With r²SCAN, we obtain for the (001) Cu2ZnGeSeS3 surface [Cm, No. 8] (remark: may be polar) a surface energy of 1.07 J/m2.
Calculations on the (310) TiV4W surface [C2/m, No. 12] with r²SCAN yield a surface energy of 2.49 J/m2.
With r²SCAN, we obtain for the (013) orthorhombic Ni4B3 surface (non-spin-polarized) a surface energy of 2.22 J/m2.
Calculations on the (02-21) surface of Cu2FeSn3S8 [R-3m] (no spin) with r2SCAN+rVV10 (remark: may be polar) yield a surface energy of 0.74 J/m2.